r²SCAN+U run on monoclinic tungsten trioxide in #14 finished: shear modulus = 48 GPa, Young's modulus = 104 GPa
r2SCAN run on ordered GaSe0.5S0.5 in #160 finished: net magnetization = 0.00 μ_B/atom
r2SCAN run on Ti13Ir8Sn3O3 in #166 finished: ρ_calc = 10.46 g/cm³, energy above the convex hull of competing phases = 89 meV per atom, cohesive energy per atom = 6.22 eV atom⁻¹, D(EF) = 0.78 per eV per atom
r²SCAN+U run on Mg8Ni15PtO24 in #35 finished: incompressibility = 191 GPa
r²SCAN+U ΔSCF, scaled to measurement run on strontium chlorapatite (Sr5(PO4)3Cl) finished: position of the lowest-energy 4f-5d absorption band of Eu(II) = 2.95 eV, energy of the radiative 5d → 4f transition of divalent europium = 2.67 eV
HSE06 run on Zn5I2O12 (zinc orthoperiodate) in #149 finished: computed band gap = 2.22 eV
r²SCAN+rVV10 run on Cs2HfI4Cl2 in #139, (101)-oriented surface, against: water (remark: about 0.3 eV more on a face of like energy; the crystal distorts in a learned potential) finished: semilocal IP = 5.75 eV, depth of the conduction band minimum below the vacuum level in semilocal DFT = 3.30 eV
r2SCAN run on AgTi3Se6 in #162 finished: ρ_calc = 5.37 g/cm³, energy above the convex hull of competing phases = 21 meV per atom, cohesive energy per atom = 4.35 eV atom⁻¹
band alignment in G0W0 (on r²SCAN's bands) run on SiC (silicon carbide) in #55, (010)-oriented surface, against: water finished: ionization energy (G0W0) = 6.75 eV, depth of the G0W0 quasiparticle conduction band edge below the vacuum level = 3.16 eV, E_CBM − E(H⁺/H₂) at pH 7 (G0W0, vacuum energy scale) = 0.87 eV, hole driving force for water oxidation (G0W0, pH 7) = 1.49 eV, limiting driving force for water splitting at pH 7 on the most stable surface (G0W0) = 0.87 eV; vs experimental value: SiC (4H, P63mc): electron affinity = 3.6 eV; SiC (cubic, F-43m): ionisation energy = 7 eV (photoemission threshold)
r2SCAN run on ordered Hf0.25Zr0.75O2 in #2, (112)-oriented surface finished: depth of the conduction band minimum below the vacuum level in semilocal DFT = 2.92 eV, semilocal IP = 7.15 eV
r2SCAN run on Ge4TeSe3 in P3m1 finished: net magnetization = 0.00 μ_B/atom
HSE06 run on TaSbO4F2 in #12 finished: computed min. direct gap = 5.11 eV